Computed values

- Al9 Cu3 Ga2 O18 (P-1): r²SCAN (remark: or more) hole mass in the heaviest direction 50 mₑ